First-principles data

fluorinated ZnO(10-10) (wurtzite) with F at 11.9 per nm², Cl atom (bonded to Mo) of intact adsorbed MoO2Cl2, adsorption density 0.75 nm⁻² by PBEsol ΔSCF on r²SCAN+rVV10 geometries (remark: not checked against measurements; the surface is metastable, as it has a lower form; partly dissociated, with a bond stretched by over 18%; at best metastable, as a reacted form is lower; a bond of the surface opens) → core-level Cl 2p3/2 binding-energy shift (relative to Cl bonded to Mo in gaseous MoO2Cl2) -1.58 eV
bare (111)-oriented copper surface, Cl atom (in BCl2; bonded to B, and to Cu of the surface) of the adsorbed product of the step BCl3 → BCl2* + Cl*, adsorption density 1.14 nm⁻² by r²SCAN ΔSCF on r²SCAN+rVV10 geometries (remark: not checked against measurements; the product may have lower forms) → core-level Cl 2p3/2 binding-energy shift (relative to Cl bonded to B in gaseous BCl3, after adding the adsorbate-free surface's work function) -2.93 eV, initial-state part of the Cl 2p3/2 shift (relative to Cl bonded to B in gaseous BCl3, after adding the adsorbate-free surface's work function) 0.00 eV, final-state (screening) part of the Cl 2p3/2 shift (relative to Cl bonded to B in gaseous BCl3, after adding the adsorbate-free surface's work function) -2.93 eV